Simulation summary

Within HSEsol, Mo2Co (space group I4/mcm) is found to have a calculated band gap of 0.0 eV. Within HSE06, CsGeSbCl6 (space group P312) is found to have a formation energy of -1.1 eV per atom. Within r2SCAN, In2NiAu3Sn3 (space group P3m1) is found to have a formation energy of -0.1 eV per atom. Within HSE06, Ta4Pd3Au (space group Pm) (+0.5% biaxial strain in the (100) plane) is found to have a volume of 17 Å³ per atom.